* disordered RuO2 layer on Ru(0001), with 3.8 OH per nm² (a model of ruthenium's native oxide) versus amorphous SiO2 with 4.1 OH per nm², initial uptake of tricarbonyl(trimethylenemethane)ruthenium after the inhibitor aniline (100 Pa; a layer with a one-molecule gap in each cell wherever it stays), P$_{prec}$ = 10 Pa: transition-state theory on rev-vdW-DF2//r2SCAN+rVV10 (no better than guessing on published processes) (remark: this method missed its lab check on sticking probabilities; first steps on ideal surfaces, not a film's selectivity; one patch of a glass that a learned potential made; the limits are for a further step that takes 1 s or no time; the reference surface relaxed to a lower form; the slab has a lower form; this approach missed its lab check on selectivity; uptake on oxidised Ru is rough) lower bound on log₁₀(r_Ru,ox/r_SiO$_2$) for oxidized Ru at 150 °C -8.6, lower bound on log₁₀(r_Ru,ox/r_SiO$_2$) for oxidized Ru at 250 °C -7.1, lower bound on log₁₀(r_Ru,ox/r_SiO$_2$) for oxidized Ru at 350 °C -5.9, upper bound on log10(r$_{ox}$-Ru/r_SiO$_2$) at 150 °C -5.1, upper bound on log10(r$_{ox}$-Ru/r_SiO$_2$) at 250 °C -1.9, upper bound on log10(r$_{ox}$-Ru/r_SiO$_2$) at 350 °C 0.5